With r²SCAN + SOC, we obtain for valence-band holes in orthorhombic BaSi2 (remark: The undoped crystal's own electrons and holes change the coefficient by 10 μV/K or more up to 10¹⁸ per cm³ at 900 K, and the second set's often at heavier doping and lower temperature too. Those values hang on the gap, and on giving electrons and holes the same relaxation time. r2SCAN usually makes a gap too narrow. HSE06 gives these bands a gap of 1.28 eV) a max. power factor/τ (Seebeck magnitude ≥ 100 μV/K, T = 300 K) of 5.9 ×10¹⁰ W/(m K² s).